Simulation summary

VF2 (P42/mnm)
functional: GGA-PBEsol
remark: without LO-TO splitting
highest phonon wavenumber at q = 0 (without LO–TO splitting): 471 cm^-1